Calculated properties

## tetragonal Ba5PdAu4 [#123]
r²SCAN results
mean Ba Bader volume: 27.1 Å3
mean Pd Bader volume: 32.8 Å3
mean Au Bader volume: 35.6 Å3

## Cs2U2TiS6 [C2/m]
r2SCAN+rVV10 results
mean Cs Bader volume: 36.6 Å3
mean U Bader volume: 20.1 Å3
mean Ti Bader volume: 10.6 Å3
mean S Bader volume: 30.8 Å3

## rhombohedral Li2BaZn2Si2 [#166]
r²SCAN results
mean Li Bader volume: 3.7 Å3
mean Ba Bader volume: 28.2 Å3
mean Zn Bader volume: 21.2 Å3
mean Si Bader volume: 31.2 Å3

## GaV2O6 [P42nm]
r2SCAN+U results
mean Ga Bader volume: 6.8 Å3
mean V Bader volume: 6.5 Å3
mean O Bader volume: 11.4 Å3